Calculated properties

Q: What does r2SCAN+rVV10 give for hydroxylated α-Al2O3(1-102), with 4.1 terminal OH and 4.1 bridging OH per nm², after adsorbing 0.8 HF per nm² (in-plane supercell area: 1.22 nm2) (remark: the starting surface has a lower form)?
A: The mean Bader charge (added H bonded to 1 O) is 0.66 e and the mean H-O bond length (added H bonded to 1 O) is 1.008 Å.